Simulation summary

- ZnLi₃NaTeO₆ in C2: r2SCAN + spin-orbit coupling hole-band spin splitting 8 meV, conduction band spin-splitting energy 0.00 meV
- Ga₂Ni₄La₂Sr in C2/m: DFT-r2SCAN volume 19.9 Å3/atom
- Sc2PtSn in P21/m: DFT-r2SCAN bulk elastic modulus 103 GPa
- Ag₃ScCa₂ in P4/mmm: DFT-r2SCAN ħω_p 4.79 eV, rms band velocity at the Fermi level 5.45 ×10⁵ m/s, ρ_0 × λ 12.5 ×10⁻¹⁶ Ω m², minimum plasma frequency 3.87 eV, ħω_p (max) 5.19 eV, ρ_0λ along the best axis 11.2 ×10⁻¹⁶ Ω m²
- BiLa₆As₂Se₃ in C2/m: r2SCAN+rVV10 reflectance (λ = 450 nm) 28 %, reflectance (λ = 550 nm) 29 %, reflectance (λ = 633 nm) 23 %, reflectance (λ = 650 nm) 22 %
- Cu₃RhSc₄ in Pmmm: DFT-r2SCAN second-order elastic constant C44 32.5 GPa, second-order elastic constant C55 50.8 GPa, second-order elastic constant C66 51.1 GPa
- YCuAl in P-62m: DFT-r2SCAN reflectance (λ = 450 nm) 51 %, reflectance (λ = 550 nm) 53 %, reflectance (λ = 633 nm) 54 %, reflectance (λ = 650 nm) 54 %
- BiRb₃Se₃ in P2₁3: r2SCAN+rVV10 Bi-site V_zz -31.1 ×10²¹ V/m², η_Q(Bi) 0.00, Bi quadrupolar coupling magnitude 317 MHz, maximum bismuth nuclear quadrupole resonance (NQR) frequency 52.8 MHz, Se-site V_zz 32.4 ×10²¹ V/m², η_Q(Se) 0.14
- C₅H₈FNO₂ in P2₁2₁2₁: r2SCAN+rVV10 shifted to the HSE06 gap lowest photon energy with direct absorption coefficient α_dir ≥ 1 μm⁻¹ 7.09 eV, calculated energy difference ΔE (absorption onset minus band gap) 0.13 eV, lowest photon energy with direct absorption coefficient α_dir ≥ 10 μm⁻¹ 7.75 eV, direct optical absorption coefficient α at λ = 589 nm 0.00 per μm, limiting efficiency of a 0.5-micrometre-thick solar cell based on the direct absorption spectrum 0.0 %
- lithium indium tungstate in C2/c: DFT-r2SCAN valence-band hole effective mass at an angle of 9° to the reciprocal axis c* 1.7 m_0, effective hole mass parallel to b 4.6 m_0, m_h at 9° to [100] 4.6 m_0
- PtCo₂Ti₂ in P4/mbm: DFT-r2SCAN shear modulus 82.1 GPa, E 215 GPa, Poisson ratio (ν) 0.31, D_calc 10.1 g cm⁻³, bulk modulus 189 GPa, universal elastic anisotropy index 0.06
- Sc2Pd3Zn2 in C2/m: DFT-r2SCAN ħω_p 4.31 eV, rms band velocity at the Fermi level 4.99 ×10⁵ m/s, ρ_0 × λ 14.5 ×10⁻¹⁶ Ω m², minimum plasma frequency 3.68 eV, ħω_p (max) 4.92 eV, ρ_0λ along the best axis 11.6 ×10⁻¹⁶ Ω m²